{"compound": "the gas-phase reaction Hf(CH3O)3Cp + Si(NH2)4 → Hf(CH3O)3(NH2) + Si(NH2)3(cyclo[CHCHCHCHCH])", "system": "second reactant: a molecular model of an amino group; surface modeled: silicon nitride", "method": "PBE0-D3(BJ)//ωB97X-D3(BJ)", "remark": "not checked against measurements", "H(products) − H(reactants) at 298 K [kJ/mol]": 124.1}